Computed values

Formula & Functional & Remark & Result \\
\hline
the reaction cyclo[C(CH2CH3)(O)CCCHCHCH]* → CH3CH2C(O)CCCHCHCH* on Mo(321) & harmonic transition-state theory on rev-vdW-DF2 & this method missed its lab check on barriers & log10 k_fwd (s⁻¹) at 200 °C 9.2; log10 k_fwd (s⁻¹) at 300 °C 9.9; log10 k_fwd (s⁻¹) at 400 °C 10.4; log10 of the reverse rate constant in s⁻¹ at 300 °C 5.8 \\
detachment of C₂H₅ from surface-bound Ru(C₂H₅), with both C₂H₅ and Ru staying adsorbed, on Ru(10-11) & harmonic transition-state theory on rev-vdW-DF2 & this method missed its lab check on barriers; an earlier saddle may be higher & log10 k_fwd (s⁻¹) at 200 °C 6.6; log10 k_fwd (s⁻¹) at 300 °C 7.5; log10 k_fwd (s⁻¹) at 400 °C 8.2; log10(k_rev/s⁻¹) at 300 °C, per site at unit coverages 8.7 \\